Simulation summary

Ni7Si (Fm-3m) (-1.2% uniaxial strain along [111]) was studied in DFT (PBEsol), where its density of states within about 0.2 eV of the Fermi level equals 1.261 states/eV per atom, its spin polarisation near the Fermi level equals -63.20 %, its largest spin moment on one atom equals 0.587 μB, its energy relative to the unstrained cell equals 1.740 meV/atom and its uniaxial stress, positive in tension equals -4.267 GPa.
Within r2SCAN meta-GGA, Ni4RhTa (F-43m, No. 216) (+1% biaxial strain in the (111) plane) is found to have a density of states within about 0.2 eV of the Fermi level of 1.041 states/eV per atom, an energy relative to the unstrained cell of 3.332 meV/atom and a mean in-plane stress, positive in tension of 4.331 GPa.